First-principles data

r2SCAN on r2SCAN+rVV10 geometries gives a Br atom (bonded to 3 Ru of the surface) of reacted TiBr4 (split into Br3Ti (on O and Ru) and Br (on Ru)) on Ru(0001)-(2×2) with 0.25 ML of O in hcp sites (adsorbate coverage of 0.99 per nm²) (remark: other products may be lower) a Bader charge of Br (ground state) of -0.31 e, a Bader charge of Br (with the core hole, counting its charge) of 0.07 e and an adsorbate's gain of Bader electrons with the core hole (which overstates the charge transfer) of 0.69.